Calculated properties

Q: What does transition-state theory on r²SCAN+rVV10 give for bis(acetylacetonato)dicarbonylruthenium adsorbed on a full inhibitor layer of bis(dimethylamino)dimethylsilane (bound by SiMe2(NMe2)2 → SiC6H17N2* + ½ H2; 1.9 per nm²), less one molecule per cell, on bare Ru(0001) slab (cell footprint 1.57 nm²) (remark: not checked against measurements; with estimated vibrations)?
A: The Arrhenius parameter Ea of molecular desorption at 250 °C is 2.74 eV, the log10 of the prefactor of molecular desorption in s⁻¹ at 250 °C is 20.4, the 150 °C rate constant for desorption as the intact molecule, as log10(k/s⁻¹) is -12.2, the 250 °C rate constant for desorption as the intact molecule, as log10(k/s⁻¹) is -6.0 and the 350 °C rate constant for desorption as the intact molecule, as log10(k/s⁻¹) is -1.7.

Task: estimate the optB88-vdW//r²SCAN+rVV10 result for the reaction Hf(MeCp)2Me2 → Hf(MeCp)Me2* + MeCp* (Hf(MeCp)2Me2 = dimethylbis(methylcyclopentadienyl)hafnium) on bare Cu(111) slab (cell footprint 1.48 nm²) (remark: not checked against measurements).
Answer: reaction energy to the adsorbed products relative to the separated reactants (annealed surface) -0.77 eV

Q: What does transition-state theory on HSE06-D3(BJ)//r²SCAN+rVV10 give for the reaction O-[C4H12NSi]* + Hf(OiPr)4 → O-Hf(OiPr)3* + [C4H12NSi]OiPr (Hf(OiPr)4 = tetraisopropoxohafnium) at a full inhibitor layer of bis(dimethylamino)dimethylsilane (bound by SiMe2(NMe2)2 + H* → SiC4H12N* + C2H7N; 1.7 per nm²), less one molecule per cell, on a-HfO2 with a surface OH coverage of 6.7 per nm² (1.19 nm² slab cell, gas phase at 10 Pa) (remark: not checked against measurements; crowded by its periodic images; one patch of a glass that a learned potential made; with estimated vibrations)?
A: The common logarithm of the forward reaction rate coefficient (per second, from the adsorbed state) at 250 °C is -2.8.

Task: estimate the r²SCAN+rVV10 result for the reaction [C6H5N]H* + MoO2(acac)2 → [C6H5N]MoO2(acac)* + Hacac (MoO2(acac)2 = bis(acetylacetonato)dioxomolybdenum) at a full inhibitor layer of aniline (bound by aniline → C6H6N* + ½ H2; 2.7 per nm²) on bare W(110) slab (cell footprint 1.48 nm²) (remark: not checked against measurements).
Answer: reaction energy from the separated reactants to the adsorbed products -2.17 eV and ΔEr for non-interacting reactants going to non-interacting products -1.81 eV

Task: estimate the transition-state theory on rev-vdW-DF2//r²SCAN+rVV10 result for the reaction O-H* + MoCl5 → O-MoCl4* + HCl at a full inhibitor layer of phenylphosphonic acid (bound by PhPO3H2 + OH* → PC6H6O3* + H2O; 3.6 per nm²), less one molecule per cell, on a-Al2O3 with a surface OH coverage of 7.2 per nm² (1.11 nm² slab cell, gas phase at 10 Pa) (remark: not checked against measurements; one patch of a glass that a learned potential made; the slab has a lower form; with estimated vibrations).
Answer: kB T² d ln k/dT for the reaction from the adsorbed state at 400 °C 1.22 eV, common logarithm of the forward reaction rate coefficient (per second, from the adsorbed state) at 400 °C 4.1, log10 of the reverse rate constant in s⁻¹ at 400 °C 12.8 and log10 of the reactive sticking probability at 400 °C -8.8

Task: estimate the rev-vdW-DF2//r²SCAN+rVV10 result for the reaction Si-H* + MoOCl4 → Si-(MoOCl4·H)* on Si(100)-(2×1), with one NH2 and one H on each dimer, and every NH2 on the same side of the row (1.18 nm² cell) (remark: not checked against measurements).
Answer: reaction energy from the separated reactants to the adsorbed products -0.67 eV

Task: estimate the transition-state theory on rev-vdW-DF2//r²SCAN+rVV10 result for the reaction O-[C3H9Si]* + Hf(NMe2)4 → O-Hf(NMe2)3* + [C3H9Si]NMe2 (Hf(NMe2)4 = tetrakis(dimethylamido)hafnium) at a full inhibitor layer of (dimethylamino)trimethylsilane (bound by SiMe3(NMe2) + H* → SiC3H9* + C2H7N; 2.8 per nm²), less one molecule per cell, on hydroxyl-covered wurtzite ZnO(0001) (bridging OH coverage 5.6 nm⁻²) (1.44 nm² slab cell, gas phase at 10 Pa) (remark: not checked against measurements; an unconfirmed saddle; the polar slab has an unscreened field; with estimated vibrations).
Answer: log10 of net reaction events per site per second at 150 °C, disregarding competing reactions -9.9, log10 of net reaction events per site per second at 250 °C, disregarding competing reactions -9.4 and log10 of net reaction events per site per second at 350 °C, disregarding competing reactions -9.1

Task: estimate the transition-state theory on optB88-vdW//r²SCAN+rVV10 result for the reaction [C7H5O2]* + MoO2Cl2 → Cl* + [C7H5O2]MoO2Cl at a full inhibitor layer of benzoic acid (bound by PhCOOH + OH* → C7H5O2* + H2O; 3.4 per nm²) on a-SiO2 with a surface OH coverage of 4.1 per nm² (1.45 nm² slab cell, gas phase at 10 Pa) (remark: not checked against measurements; a higher saddle may lie on the way; from a constrained structure, not a true saddle; one patch of a glass that a learned potential made; the slab has a lower form; with estimated vibrations).
Answer: kB T² d ln k/dT for the reaction from the adsorbed state at 400 °C 1.60 eV

Q: What does transition-state theory on optB88-vdW//r²SCAN+rVV10 give for tricarbonyl(trimethylenemethane)ruthenium adsorbed on a full inhibitor layer of diethyl sulfide (bound by Et2S → C2H5S* + C2H5*; 2.2 per nm²) on clean (100)-oriented TiN surface (1.78 nm² slab cell, gas phase at 10 Pa) (remark: not checked against measurements; with estimated vibrations)?
A: The log10 θeq of the intact molecule at 250 °C, neglecting reactions is -5.0.

Task: estimate the transition-state theory on optB88-vdW//r²SCAN+rVV10 result for tricarbonyl(trimethylenemethane)ruthenium adsorbed on a full inhibitor layer of pyridine (bound by pyridine → C5H4N* + H*; 2.0 per nm²) on amorphous MoO3 slab with a surface OH density of 4.1 per nm², modeling the native oxide on molybdenum (1.46 nm² slab cell, gas phase at 10 Pa) (remark: not checked against measurements; a structure isn't fully relaxed; one patch of a glass that a learned potential made; with estimated vibrations).
Answer: log10 θeq of the intact molecule at 250 °C, neglecting reactions -4.4

Q: What does ωB97M-V//r²SCAN+rVV10 give for H2 adsorbed on hydroxylated monoclinic ZrO2(-111), with 4.5 bridging OH per nm², carrying the product of Ru(C6H6)(chd) → Ru(C6H6)* + chd (1.33 nm² cell) (remark: not checked against measurements)?
A: The non-dissociative adsorption energy (negative if bound) is -0.20 eV.

Task: estimate the transition-state theory on rev-vdW-DF2//r²SCAN+rVV10 result for the reaction [C5H7O2]* + MoF6 → F* + [C5H7O2]MoF5* at a full inhibitor layer of acetylacetone (enol) (bound by Hacac → C5H7O2* + ½ H2; 3.3 per nm²) on bare Mo(110) slab (1.54 nm² slab cell, gas phase at 10 Pa) (remark: not checked against measurements; each molecule is taken to wait as the bound ion; the adsorbed precursor is ionized, so this holds only at about one per cell; with estimated vibrations).
Answer: common logarithm of the forward reaction rate coefficient (per second, from the adsorbed state) at 400 °C -9.8

Q: What does r²SCAN+rVV10 give for MoO2Cl2 adsorbed on a full inhibitor layer of (dimethylamino)trimethylsilane (bound by SiMe3(NMe2) → SiC5H14N* + ½ H2; 1.9 per nm²) on bare Ir(111) slab (cell footprint 1.59 nm²)?
A: The nearest-neighbor distance from the molecule's O to surface Ir is 2.03 angstrom, the height of the precursor Mo atom above the topmost heavy atom of the undisturbed layer is -1.1 angstrom and the total Bader charge of the adsorbed molecule is -0.73 e.

Q: What does HSE06-D3(BJ)//r²SCAN+rVV10 give for the reaction Ru(CO)3(dmbd·H)* + H2 → RuH(CO)3* + dmbd·H2 on amorphous WO3 with 4.1 OH per nm² (a model of tungsten's native oxide), carrying the product of O-H* + Ru(dmbd)(CO)3 → O-Ru(CO)3(dmbd·H)* (cell footprint 1.46 nm²) (remark: not checked against measurements; one patch of a glass that a learned potential made)?
A: The ΔEr for non-interacting reactants going to non-interacting products is -0.29 eV.

Task: estimate the transition-state theory on rev-vdW-DF2//r²SCAN+rVV10 result for Si2H6 adsorbed on bare Ge(100), with buckled dimers (p(2×2)) (1.28 nm² cell) (remark: this method missed its lab check on desorption).
Answer: Arrhenius parameter Ea of molecular desorption at 250 °C 0.38 eV, 150 °C rate constant for desorption as the intact molecule, as log10(k/s⁻¹) 11.0, 250 °C rate constant for desorption as the intact molecule, as log10(k/s⁻¹) 11.9, 350 °C rate constant for desorption as the intact molecule, as log10(k/s⁻¹) 12.5 and 450 °C rate constant for desorption as the intact molecule, as log10(k/s⁻¹) 12.9